formula & symmetry & case & functional & remark & result \\
\hline
amorphous phase of In-Ga-Zn-O with 1:3:2 cation stoichiometry & - & O atom (bonded to 2 In, 1 Ga and 1 Zn; to 1 In, 1 Ga and 1 Zn without the defect; 2.50 Å from the defect) at interstitial H (charge -1; as a hydroxyl; nearest metals Ga at 2.4 Å, Zn at 2.6 Å, In at 2.9 Å, Zn at 3.0 Å and Zn at 3.0 Å) & LAK on r²SCAN geometries & such values missed their lab check; a learned potential made the glass; metals trap two of the electrons, and in HSE06 such forms are almost never as stable as charge +1; includes a lasting rearrangement of the glass & ¹⁷O C_Q 2.23 MHz \\
hexagonal LaZnGa & #194 & relaxed using the r2SCAN functional & DFT (PBEsol) & - & areal ballistic conductance for transport normal to the (0001) plane 0.171 ×10¹⁵ S/m²; areal ballistic conductance for transport normal to the (10$\bar{1}$0) plane 0.274 ×10¹⁵ S/m²; areal ballistic conductance for transport normal to the (11$\bar{2}$0) plane 0.283 ×10¹⁵ S/m²; areal ballistic conductance for transport normal to the (10$\bar{1}$1) plane 0.267 ×10¹⁵ S/m² \\
Ta5Ga3 & I4/mcm & r2SCAN structure & DFT (PBEsol) & - & areal ballistic conductance for transport normal to the (001) plane 0.456 ×10¹⁵ S/m²; areal ballistic conductance for transport normal to the (100) plane 0.273 ×10¹⁵ S/m²; areal ballistic conductance for transport normal to the (110) plane 0.267 ×10¹⁵ S/m²; areal ballistic conductance for transport normal to the (101) plane 0.440 ×10¹⁵ S/m²; areal ballistic conductance for transport normal to the (111) plane 0.421 ×10¹⁵ S/m² \\
4H-SiC & - & substitutional N impurity at the C site next to a substitutional F impurity at the C site, ground-state configuration in each charge state & DD-r²SCAN & the pair may not be bound; not checked against measurements & relaxation volume for q = +2, E$_F$ at the VBM 1.5 Å3; Ω$_{rel}$ for q = +2 with E$_F$ at the conduction-band minimum 2.5 Å3; dE_f/dε_∥ ((001) biaxial strain, tension positive, charge state +2, E$_F$ = E$_{VBM}$) -50 meV/%; minimum ∂E$_{form}$/∂ε over orientations, uniaxial tension along [100] with lateral relaxation, charge state +2, Fermi level at E$_v$ -91 meV/%; max ∂E$_{form}$/∂ε for [100] uniaxial stress, tension positive, maximum taken over orientations, charge state q = +2, ε$_F$ = VBM 107 meV/% \\
O-doped monolayer MoS$_2$, O substituting for S at 8.6 nm⁻² & - & removal of one surface atom as MoO3(g), periodic surface cell, 1.40 nm² in area & r²SCAN+rVV10 & not checked against measurements; an upper bound; its electronic state is in doubt & E$_{rem}$, lowest value among the sites found, any ligands sourced from the surface 10.88 eV \\
zinc-blende SiGe & - & interstitial H atom, ordered alloy, total magnetic moment 1 μB for q = 0 and 0 μB for q = -1 & r2SCAN meta-GGA & one charge is never the lowest (negative U); depends on the cell's size; such energies were too low in their lab check & photon energy of vertical emission on electron capture at charge 0, if radiative 0.65 eV; vertical absorption energy for exciting a valence band electron to the defect at charge 0 0.13 eV \\
clean Cu(111) surface & - & inhibitor layer of 1-hexene (bound by BuCHCH2 → C6H11* + ½ H2), 1.48 nm² supercell, coverage of 0.7 molecules/nm² & r²SCAN+rVV10 & - & Φ 4.34 eV \\
amorphous InGaZnO4 of low density (5.53 g/cm³) & - & defect-free, quenched sample 3 & LAK ΔSCF on r²SCAN geometries & such values missed their lab check; a learned potential made the glass & change in the site-averaged binding-energy spacing ΔE$_B$(O 1s − In 3d) on going from crystalline In$_2$O$_3$ to the sample 0.19 eV; avg. O 1s − Ga 2p BE separation shift (sample minus β-Ga$_2$O$_3$ crystal) -0.19 eV; change in the site-averaged binding-energy spacing ΔE$_B$(O 1s − Zn 2p) on going from crystalline ZnO to the sample -0.36 eV \\
(101) face of alpha-cristobalite SiO$_2$ carrying 4.9 hydroxyls per square nanometre as single silanols & - & I atom (bonded to Zr; one of 4 alike) of intact adsorbed ZrI4, coverage 0.61 × 10¹⁴ cm⁻² & PBEsol ΔSCF on r²SCAN+rVV10 geometries & its lab check passed, but had no case like this & BE(I 3d5/2) relative to E$_{vac}$ of the surface prior to adsorption (single-line experimental calibration) 625.13 eV \\
clean Rh(111) surface & - & C atom (in CH3; bonded to 3 H, and to 3 Rh of the surface) of the adsorbed product of the step InMe3 → InMe2* + Me*, coverage 1.01 × 10¹⁴ cm⁻² & PBEsol ΔSCF on r²SCAN+rVV10 geometries & not checked against measurements; the product may have lower forms & C 1s binding energy shift with respect to C bound to 3 H and one In in gaseous trimethylindium after addition of the adsorbate-free substrate's work function -0.08 eV \\
H-free amorphous silicon oxycarbide with 9 at.% C (Si$_{42}$C$_{10}$O$_{64}$ model) & - & reaction Si-C + HF → Si-F + H-C of one molecule with one Si-C bond, lowest of all such bonds tested & r²SCAN+rVV10 & this method missed its lab check on reaction energies; the glass is a bond-switching model & energy of the product minus that of the free molecule plus the empty glass -2.62 eV \\
wz-GaN with a cation-site La concentration of 4.17% & - & stress-free, single Ga$_{46}$La$_2$N$_{48}$ special quasirandom structure, collective polarization reversal through the hexagonal-BN-like intermediate & DFT-LDA & not checked against measurements & polarisation switching barrier 460.7 meV per formula unit; end-point energy difference of the switching path (final minus initial) at fixed dopant arrangement 0.0 meV per formula unit; spontaneous polarization P$_s$ (half the switched charge along c) 133.3 μC/cm2 \\